F on O's site in amorphous InGaZnO4 of low density (4.75 g/cm³), Fermi level at the conduction band minimum, against ½F2 and ½O2 by HSE06 (relaxed in HSE06) (remark: a learned potential made the glass; not checked against measurements) => standard deviation of the defect formation energy across sites (q = +1) 0.28 eV